DFT results

K3InP2 in Ibam, no. 72 | r2SCAN+rVV10 | electron mass (along a) 0.19 m_e | electron mass (along c) 0.21 m_e | electron mass (along b) 0.22 m_e
MgZrInGa in Pmmm | r²SCAN | mean Bader basin volume (Mg) 6.4 Å³ | mean Bader basin volume (Zr) 18.9 Å³ | mean Bader basin volume (In) 28.1 Å³ | mean Bader basin volume (Ga) 25.2 Å³